{"compound": "orthorhombic SnO2(010) slab", "space_group": "Pbca, No. 61", "system": "d_slab = 14.5 Å", "method": "rigid-ion Morse (force field)", "E_surf [J/m^2]": 2.31}
{"compound": "rock-salt TaC", "space_group": "Fm-3m", "system": "(001) surface, 4.5 Å film", "method": "r²SCAN", "E_surf [J/m^2]": 1.81, "lab value": "TaC (phase not stated): mean surface energy = 1.29 J/m² (1373 K)"}
{"compound": "monoclinic TiWTa4C6(010) slab", "space_group": "C2/m, No. 12", "system": "d_slab = 14.1 Å", "method": "r2SCAN+rVV10", "remark": "doubtful: it includes the strain energy of another functional's geometry", "E_surf [J/m^2]": 3.78}
{"compound": "trigonal Ce2O3(0001) slab", "space_group": "P-3m1, No. 164", "system": "d_slab = 17.8 Å", "method": "PET-OMat-S (machine-learned potential)", "E_surf [J/m^2]": 0.63}
{"compound": "YAP (AlYO3)", "system": "(100) slab, d_slab = 8.0 Å", "method": "PBEsol", "E_surf [J/m^2]": 1.60}
{"compound": "cubic PtNa2H6(111) slab", "space_group": "Fm-3m, No. 225", "system": "d_slab = 12.5 Å", "method": "LDA", "E_surf [J/m^2]": 0.25}
{"compound": "rhombohedral MoW4(0001) slab", "space_group": "R-3m, No. 166", "system": "d_slab = 9.1 Å", "method": "r²SCAN", "E_surf [J/m^2]": 3.84}
{"compound": "tetragonal MoGeSi(110) slab", "space_group": "I4mm, No. 107", "system": "d_slab = 9.2 Å", "method": "revPBE", "remark": "doubtful: it includes the strain energy of another functional's geometry", "E_surf [J/m^2]": 1.79}
{"compound": "orthorhombic CdCaS2O8(010) slab", "space_group": "Amm2, No. 38", "system": "d_slab = 3.5 Å", "method": "revPBE+D3", "remark": "doubtful: it includes the strain energy of another functional's geometry", "E_surf [J/m^2]": 0.55}
{"compound": "A-type Y2O3(11-20) slab", "space_group": "P-3m1, No. 164", "system": "d_slab = 7.3 Å", "method": "PBEsol", "E_surf [J/m^2]": 1.51, "lab value": "Y2O3 (cubic, Ia-3): mean surface energy = 1.66 J/m² (surface enthalpy)"}
{"compound": "L11 CuPt(10-10) slab", "space_group": "R-3m, No. 166", "system": "d_slab = 5.4 Å", "method": "EAM (force field)", "E_surf [J/m^2]": 2.59}
{"compound": "tetragonal WSi2(001) slab", "system": "d_slab = 3.9 Å", "method": "PBEsol", "E_surf [J/m^2]": 2.69}
{"compound": "hexagonal HfB2(11-20) slab", "system": "d_slab = 9.4 Å", "method": "PBEsol", "E_surf [J/m^2]": 4.03}
{"compound": "trigonal Zn2MgCd3O6(10-10) slab", "space_group": "P31m, No. 157", "system": "d_slab = 15.2 Å", "method": "r2SCAN+D4", "remark": "doubtful: it includes the strain energy of another functional's geometry", "E_surf [J/m^2]": 0.91}
{"compound": "ZrMoTe8", "space_group": "P422", "system": "(100) surface, 19.4 Å film", "method": "PET-OMAD-S (machine-learned potential)", "E_surf [J/m^2]": 0.17}
{"compound": "hexagonal FeLiN(11-20) slab", "space_group": "P6_3mc, No. 186", "system": "d_slab = 4.4 Å", "method": "PW91", "remark": "doubtful: it includes the strain energy of another functional's geometry", "E_surf [J/m^2]": 1.91}
{"compound": "In2AlP2As", "space_group": "P3m1", "system": "(11-20) surface, 4.2 Å film", "method": "rev-vdW-DF2", "remark": "doubtful: it includes the strain energy of another functional's geometry", "E_surf [J/m^2]": 0.65}
{"compound": "cubic NaPF6(001) slab", "space_group": "Fm-3m, No. 225", "system": "d_slab = 3.9 Å", "method": "PBEsol", "E_surf [J/m^2]": 0.10}
{"compound": "C49-TiSi2(100) slab", "system": "d_slab = 5.3 Å", "method": "LDA", "E_surf [J/m^2]": 2.47}
{"compound": "tetragonal NiCo2Fe3(110) slab", "space_group": "P4/mmm, No. 123", "system": "d_slab = 4.1 Å", "method": "PBEsol", "remark": "doubtful: it includes the strain energy of another functional's geometry", "E_surf [J/m^2]": 2.63}
{"compound": "orthorhombic Mo2Ta(100) slab", "space_group": "Fmmm, No. 69", "system": "d_slab = 6.3 Å", "method": "EAM (force field)", "E_surf [J/m^2]": 2.47}
{"compound": "rhombohedral BiLi5(10-10) slab", "space_group": "R32, No. 155", "system": "d_slab = 9.1 Å", "method": "vdW-DF-cx", "remark": "doubtful: it includes the strain energy of another functional's geometry", "E_surf [J/m^2]": 0.47}
{"compound": "tetragonal CdKSb(100) slab", "space_group": "P4/nmm, No. 129", "system": "d_slab = 4.8 Å", "method": "RPBE", "E_surf [J/m^2]": 0.29}
{"compound": "trigonal CoAuAs2(11-20) slab", "space_group": "P-3m1, No. 164", "system": "d_slab = 5.8 Å", "method": "r²SCAN", "remark": "doubtful: it includes the strain energy of another functional's geometry", "E_surf [J/m^2]": 0.88}